Calculated properties

Task: estimate the r²SCAN+rVV10 result for a surface Ir atom (bonded to 9 Ir, and to C and Mg of the adsorbate; 0.1 Å above the adsorbate-free surface's top heavy atom) beside intact adsorbed MgCp2 on clean (111) surface of iridium (coverage 0.98 × 10¹⁴ cm⁻²) (remark: partly dissociated, with a bond stretched by over 18%).
Answer: min. Ir-Ir bond distance 2.73 angstrom, largest bond length d(Ir–Ir) 2.78 angstrom, Ir(surface)-C(adsorbate) bond distance 2.20 angstrom and Ir(surface)-Mg(adsorbate) bond distance 3.21 angstrom